DFT results

When B2NAs (P-6m2, No. 187) is calculated with rVV10, the heat of formation is 0.69 eV/atom.
When NbHfTe4 (P-6m2, No. 187) is calculated with rev-vdW-DF2, the heat of formation is -0.54 eV/atom.
We ran PBE+U on NiCrAlO4 (Imma, No. 74) and found that its heat of formation is -2.42 eV/atom.
We ran r2SCAN on InGaPBi (Cm, No. 8) (remark: doubtful: it includes the strain energy of another functional's geometry) and found that its heat of formation is -0.17 eV/atom.
When CoInCu (P3m1, No. 156) is calculated with r2SCAN (remark: doubtful: it includes the strain energy of another functional's geometry), the heat of formation is 0.38 eV/atom.
We ran PBE on La2RuAlO6 (P4/mmm, No. 123) (remark: doubtful: it includes the strain energy of another functional's geometry) and found that its heat of formation is -2.68 eV/atom.
When Ba2ZrTaO6 (P4/mmm, No. 123) is calculated with r2SCAN, the heat of formation is -3.41 eV/atom.
When PbCd2I6 (R3m, No. 160) is calculated with LDA, the heat of formation is -1.02 eV/atom.